Computed values

- ZB gallium monoarsenide, defect pair of a Ga-site vacancy and Te at the As position, charge 0, spin 1, about C3v symmetry, nucleus: As with 4 Ga at 2.45 to 2.47 Å, 4.11 Å from the atom with the most spin, mean of 3 alike: PBEsol on HSE06 geometries (remark: the ground state is unsure; probably depends on the cell's size) ⁷⁵As nuclear quadrupole coupling constant 7.00 MHz, integrated spin magnetization in the atom's Voronoi volume 0.030 electrons